Simulation summary

## Ta2WRu (110) surface (space group P4/mmm, no. 123), 6.7 Å film
PBEsol results
mean distance to the nearest neighbour: 2.678 Å
distance between the film's outermost nuclei: 4.416 Å
shortest distance between two atoms: 2.614 Å

## Ca2Pb3Sb3 (space group P-4m2, no. 115)
PBE results
energy of formation: -0.37 eV per atom